DFT results

V2W2CN in No. 119
functional: LDA
DOS within ~0.2 eV of E_F: 0.476 states/eV per atom